cubic STO, Au at the Sr position (AuSr) / r2SCAN / shortest Au–O separation, defect charge +3 2.02 Å / distance of the Au atom from the lattice site, charge +3 0.65 Å / shortest Au–O separation, defect charge +2 2.04 Å / distance of the Au atom from the lattice site, charge +2 0.90 Å / shortest Au–O separation, defect charge +1 2.00 Å / distance of the Au atom from the lattice site, charge +1 1.39 Å